First-principles data

Q: What does HSE06 on r2SCAN geometries give for C substituting for Ga at the Ga-core 60° perfect dislocation in gallium arsenide (GaAs) [No. 216] (Burgers vector 1/2⟨110⟩, line along ⟨110⟩, glide plane (111), core structure: glide set, with a 5/7 ring and a single period, one defect per 16.0 Å of line) (remark: the same calculation in r2SCAN missed its lab check in Si)?
A: The defect–dislocation interaction energy, attraction counted as positive, Fermi energy 0.17 eV above the valence band edge is 1.31 eV and the defect–dislocation interaction energy, attraction counted as positive, Fermi energy 1.08 eV above the valence band edge is 2.53 eV.

Task: estimate the r²SCAN result for C_Si at a 90° Si-core Shockley partial on the (0001) basal plane of silicon carbide (SiC) [No. 186] (4H polytype, Burgers vector 1/3⟨1-100⟩, line along ⟨11-20⟩, glide plane (0001), core structure: glide set, with the single-period reconstruction, one defect per 12.3 Å of line) (remark: this method missed its lab check in Si).
Answer: binding energy to the dislocation in charge state 0 (positive = attractive) 1.20 eV